Calculations on solid Zn2(C17H32N3)2(Et)2 (C17H32N3 has SMILES CCN(CC)C(=NC1CCCCC1)[N-]C1CCCCC1) (molecular crystal, space group P-1) with rev-vdW-DF2 yield a mass per unit volume of 1.252 g/cm³ and a Γ-point frequency of the lowest optical branch of 28 cm-1.

With r2SCAN+rVV10, we obtain for oxygen-deficient, lanthanum-doped HfO2 in the polar Pca21 structure (compensating vacancies on 3.12% of O sites, dopants on 12.5% of cation sites and filling adjacent cation layers one by one along the c axis) (Hf28La4O62 cell at its equilibrium lattice parameters) (remark: the polar phase is strongly distorted) a volumetric mass density of 9.888 g/cm³ and an effective frequency of the polar phonons of 284 cm-1.

Calculations on vacancy-compensated Pr-doped Pca2₁ HfO2, Pr on 18.8% of cation sites and vacancies on 4.69% of O sites (stress-free, Hf26Pr6O61 SQS supercell, one configuration) with r2SCAN+rVV10 (remark: the polar phase is strongly distorted) yield a volumetric mass density of 9.601 g/cm³ and an effective frequency of the polar phonons of 277 cm-1.

With GGA-PBEsol, we obtain for random substitution of silicon by copper in NiSi2 [Fm-3m] (Si-site fraction 18%, overall site fraction 12.1/100) a crystallographic density Dx of 5.50 g/cm³ and a volume change relative to the perfect crystal with the same number of lattice sites (uncertainty at least 0.5 percentage points) of -1.5 %.

Calculations on random substitution of copper by argon in Cu [Fm-3m] (5.8 defects per 100 lattice sites) with GGA-PBEsol (remark: the lattice partly rebuilt itself on relaxing; a cell changed shape, which a film might not allow) yield a crystallographic density Dx of 8.23 g/cm³ and a volume change relative to the perfect crystal with the same number of lattice sites (uncertainty at least 0.5 percentage points) of 11.4 %.

Calculations on randomly placed Si vacancies in TiSi [Pnma] (3.1 per 100 lattice sites, or 6% of the Si sites, begun with parallel moments) with GGA-PBEsol (remark: relaxed without spin) yield a crystallographic density Dx of 4.28 g/cm³ and a volume change relative to the perfect crystal with the same number of lattice sites (uncertainty at least 0.5 percentage points) of -0.9 %.

Calculations on disorder due to antisite defects in Al3Ti [I4/mmm] (D022 structure, Bragg-Williams order parameter 0.00 (1 = perfect order, 0 = random), initialized ferromagnetically) with GGA-PBEsol (remark: a cell changed shape, which a film might not allow; relaxed without spin) yield a crystallographic density Dx of 3.34 g/cm³ and a volume change relative to the perfect crystal with the same number of lattice sites (uncertainty at least 0.5 percentage points) of 2.9 %.

Calculations on (Ba, Ta)-codoped t-HfO2 (P42/nmc) with dopants on 3.12% and 6.25% of cation sites, respectively (stress-free, Hf29Ta2BaO64 SQS supercell, one configuration) with r2SCAN+rVV10 (remark: the tetragonal cell is distorted, and is tetragonal only on average) yield a volumetric mass density of 10.383 g/cm³ and an effective frequency of the polar phonons of 254 cm-1.

Calculations on randomly placed Ga atoms on Al sites in NiAl [Pm-3m] (25.0 per 100 lattice sites, or 50% of the Al sites) with GGA-PBEsol yield a crystallographic density Dx of 7.54 g/cm³ and a volume change relative to the perfect crystal with the same number of lattice sites (uncertainty at least 0.5 percentage points) of 1.1 %.

Calculations on Ru35Nb65 as a non-crystalline solid (quenched from the melt) with GGA-PBEsol (remark: not fully relaxed; a learned potential made the glass) yield a density d of 9.53 g/cm³.

Calculations on random substitution of nitrogen by fluorine in Ta2N [P-3m1] (N-site fraction 9%, overall site fraction 3.0/100) with GGA-PBEsol (remark: many defects may have changed form on relaxing) yield a crystallographic density Dx of 15.6 g/cm³ and a volume change relative to the perfect crystal with the same number of lattice sites (uncertainty at least 0.5 percentage points) of 1.0 %.

With GGA-PBEsol, we obtain for random vacancies on the Al sublattice of RuAl [Pm-3m] (starting from ferromagnetic order, with defects on 12% of aluminum positions, or 6.1 out of 100 sites in the crystal) (remark: relaxed without spin) a crystallographic density Dx of 8.08 g/cm³ and a volume change relative to the perfect crystal with the same number of lattice sites (uncertainty at least 0.5 percentage points) of -2.9 %.

Calculations on disorder due to antisite defects in PtAl2 [Fm-3m] (chemical long-range order 0.00 on a scale from 0 for random to 1 for ordered) with GGA-PBEsol (remark: the lattice partly rebuilt itself on relaxing; a cell changed shape, which a film might not allow) yield a crystallographic density Dx of 8.51 g/cm³ and a volume change relative to the perfect crystal with the same number of lattice sites (uncertainty at least 0.5 percentage points) of -5.1 %.

With r2SCAN+rVV10, we obtain for polar orthorhombic (Pca21) Hf0.5Zr0.5O2 with Zn on 6.25% of the cation sites and W on 6.25% of the cation sites (stress-free, one quasi-random Hf14Zr14Zn2W2O64 cell) a volumetric mass density of 8.277 g/cm³ and an effective frequency of the polar phonons of 301 cm-1.

With GGA-PBEsol, we obtain for Ni72Al18O10 as a non-crystalline solid (melt-and-quench model, FM starting guess for the moments) (remark: its elements have begun to separate, so it may depend on the cell's size; a learned potential made the glass) a density d of 7.40 g/cm³.

With GGA-PBEsol, we obtain for random substitution of copper by iridium in CuAl2 [I4/mcm] (Cu-site fraction 36%, overall site fraction 11.9/100) a crystallographic density Dx of 6.05 g/cm³ and a volume change relative to the perfect crystal with the same number of lattice sites (uncertainty at least 0.5 percentage points) of 3.2 %.